Computed values

Q: What does r2SCAN give for MgRhCuZn [Pmmm]?
A: The energy of formation is -0.35 eV per atom.

Task: estimate the HSE06 result for HfTiO4 [P212121].
Answer: calculated band gap 4.24 eV
When HfTiO4 (orthorhombic, Pbcn) is measured, the optical gap is 3.42 eV (film, annealed, indirect allowed transition, XPS Hf:Ti 0.38:0.62, optical absorption).

Q: What does PBEsol+DMFT give for the Mn-Ni-Co compound MnNi2Co3 [C2/m]?
A: The largest lasting moment of a d shell in the paramagnet is 2.325 μB and the largest instantaneous moment of a d shell is 2.921 μB.

Task: estimate the r2SCAN result for potassium silver oxide (K7AgO4) [Imm2] (remark: doubtful).
Answer: hole mass (harmonic mean over directions) 4.109 m_e

Q: What does HSE06 give for the Mo-Nb-W compound Mo2NbW5 [Cmmm] (on the lattice of Ta2NbW5)?
A: The density of states within about 0.4 eV of the Fermi level is 0.347 states/eV per atom.

Task: estimate the PBEsol result for Ti2N2Te [P-3m1].
Answer: elastic constant C33 184.6 GPa, elastic constant C44 73.52 GPa, Poisson's ratio (Hill average) 0.294, longitudinal speed of sound in a polycrystal 6.041 km/s, transverse speed of sound in a polycrystal 3.264 km/s and elastic Debye temperature 450.7 K

Task: estimate the r2SCAN result for elemental rhodium (Rh) [R-3m] (at 1.5 GPa).
Answer: lattice constant a 2.689 Å, lattice constant c 19.73 Å, density 12.45 g/cm³, mean distance to the nearest neighbour 2.677 Å, shortest distance from Rh to its first shell of neighbours 2.677 Å and longest distance from Rh to its first shell of neighbours 2.706 Å
Experimentally, Rh (fcc, Fm-3m) at ambient pressure has a density of 12.4 g/cm³ (293 K).

Q: What does r2SCAN give for W6Si3C2N [P2] (-0.5% biaxial strain in the (001) plane)?
A: The lattice constant a is 4.098 Å, the lattice constant b is 6.107 Å, the lattice constant c is 6.408 Å, the density is 13.12 g/cm³, the mean distance to the nearest neighbour is 2.268 Å and the shortest distance from C to its first shell of neighbours is 2.168 Å.